| crystal | system | method | a [Å] | average distance from the dopant site to its 14 nearest neighbors [Å] | lattice volume change on a per-atom basis [%] |
|---|---|---|---|---|---|
| A15 Nb$_3$Te | $\mathrm{As_{Nb}}$, 4.17% As doping | DFT-r2SCAN | 5.284 | 3.152 | 0.774 |